Simulation summary

Q: What does rev-vdW-DF2//r²SCAN+rVV10 give for the reaction Al* + 3 F* + 2 Hacac(g) → Al vacancy + AlF(acac)2(g) + 2 HF(g) at a top Al atom (originally bonded to 3 O and 3 F) on surface-fluorinated α-Al2O3(0001), 15.3 F nm⁻² (cell area 1.37 nm²) (remark: r2SCAN+rVV10 missed its lab check on which materials etch)?
A: The energy of the overall reaction per atom removed is 3.14 eV.